First-principles data

rev-vdW-DF2 run on CH3CHOH_ads on molybdenum (110) finished: O-H bond length within the adsorbate = 0.98 Å